aqueous cleavage of the Si-O bond of Si(OH)3-OC(O)CH3 (a cluster model of deposited SiO2) by acid hydrolysis with H3O⁺, explicit solvation by 3 further H2O, 1 mol dm⁻³ etchant, by an associative mechanism | r2SCAN-D4/SMD//B3LYP-D4 (remark: this method missed its lab check; probably too high, as the hydronium must stay beside the bond) | Gibbs energy of the reactant complex relative to the separated reactants (25 °C) 20.8 kJ/mol | Gibbs energy of the first transition state relative to the separated reactants (Si-O forms, 25 °C) 56.2 kJ/mol | Gibbs energy of the intermediate relative to the separated reactants (adduct, 25 °C) 41.4 kJ/mol | Gibbs energy of the second transition state relative to the separated reactants (Si-O breaks and H transfer, 25 °C) 44.3 kJ/mol | Gibbs energy of the product complex relative to the separated reactants (25 °C) 12.1 kJ/mol
monoclinic ZrO2, Si–Si complex (Si_Zr–Si_Zr), charge +1, spin 1/2, about C1 symmetry, nucleus: O with 2 Si at 1.66 to 1.88 Å and 1 Zr at 2.37 Å, 4.26 Å from the atom with the most spin | HSE06 | isotropic ¹⁷O hyperfine coupling a -2.39 MHz | axial ¹⁷O hyperfine coupling b (A∥ = a + 2b) -3.56 MHz | net spin on the atom (in its Voronoi cell) 0.019 electrons | net p spin on the atom (in its PAW sphere) 0.017 electrons
Rh(acac)3 adsorbed on Zn-precovered Rh(111) (15.9 Zn/nm²), 1.57 nm² cell, acac: acetylacetonate | optB88-vdW//rev-vdW-DF2 (remark: the same calculation in rev-vdW-DF2 missed its lab check on clean surfaces) | adsorption energy (negative if bound) -0.71 eV
polar orthorhombic (Pca21) HfO2 with Ba on 6.25% of the cation sites and compensating vacancies on 3.12% of the O sites, (001) layer under equibiaxial strain of -2%, one Hf30Ba2O62 special quasi-random cell, domain-wall-free switching through Pbcm with oxygen displaced across the cation layers | HSE06 on r2SCAN+rVV10 geometries (remark: not checked against measurements) | switching barrier 139.2 meV per formula unit
amorphous Ta2O5 with 4.7 OH groups/nm², C atom (in C6H16HfN2; bonded to 3 H and C; one of 2 alike) of the adsorbed product of the step O-H* + O-Hf(NEtMe)3* → (O)2Hf(NEtMe)2* + HNEtMe (earlier: Hf(NEtMe)4 binds at O-H and loses NEtMe as HNEtMe), 0.79 nm⁻² coverage | r2SCAN on r2SCAN+rVV10 geometries (remark: one small patch, and a learned potential made the glass; the surface is metastable, as it has a lower form; the product may have lower forms) | Bader charge of C (ground state) -0.01 e | Bader charge of C (with the core hole, counting its charge) -1.13 e | adsorbate's gain of Bader electrons with the core hole (which overstates the charge transfer) 0.07 | range of the initial-state C 1s shifts over the like atoms (highest less lowest) 0.23 eV
InGaZnO4 (P2/m), W on Ga's site, Ga and Zn ordered in rows, charge +1, spin 1, about Cs symmetry, nucleus: Zn with 4 O at 1.95 to 2.03 Å, 3.24 Å from the atom with the most spin, mean of 2 alike | HSE06 (remark: the sign means little, as η is near 1) | quadrupole coupling eQVzz/h of ⁶⁷Zn 8.68 MHz | field-gradient asymmetry η 0.97
bare Cu(111), C atom (bonded to H, C and Co, and to 3 Cu of the surface) of intact adsorbed dicobalt hexacarbonyl tert-butylacetylene, coverage 0.67 per nm² | PBEsol ΔSCF on r2SCAN+rVV10 geometries (remark: not checked against measurements; partly dissociated, with a bond stretched by over 18%) | core-level C 1s binding-energy shift (relative to C bonded to H, C and 2 Co in gaseous CCTBA, after adding the adsorbate-free surface's work function) -1.83 eV
GeH2(OH)-GeH3 as a germanium cluster model, Ge-Ge bond oxidized by H2O2(aq) with F⁻(aq), 3 more explicit waters, c(etchant) = 1 mol/L, etchant preassembled, oxidation in one step | ωB97M-V/C-PCM//B3LYP-D4 (remark: this method missed its lab check; the change with temperature is unreliable; ωB97M-V's barriers for Ge and SiGe are far above those from measured etch rates) | log10 of the Eyring rate per bond in s⁻¹ (80 °C, 1 mol/L of preassociated etchant) -6.0